Compound, System, Theory, Al-O distance at the transition state (a bond that the reaction forms) [Å], H-O distance at the transition state (a bond that the reaction forms) [Å], H-C distance at the transition state (a bond that the reaction forms) [Å], "O-H distance at the transition state (a bond that the reaction breaks, shorter of two) [Å]", "O-H distance at the transition state (a bond that the reaction breaks, longer of two) [Å]", Al-C distance at the transition state (a bond that the reaction breaks) [Å]
α-cristobalite SiO2(101) with a single-silanol density of 4.9 nm⁻², "reaction O-AlMe2* + H2O2 → O-AlMe(OOH)* + CH4 (co-reactant's ligand exchange; following O-H* + AlMe3 → O-AlMe2* + CH4; the grafted Al is bonded to one O and one OH of the surface), lateral cell size 1.63 nm²", r2SCAN+rVV10, 1.86, 1.32, 1.38, 1.11, 1.26, 2.09